DFT results

| crystal | method | remark | activation energy including any defect formation (along [-130]) [eV] |
|---|---|---|---|
| boron diffusion along the Σ=5 (001) twist boundary of face-centred cubic Rh | RPBE | the same calculation in r2SCAN missed its lab check; may depend on the cell's width | 1.26 |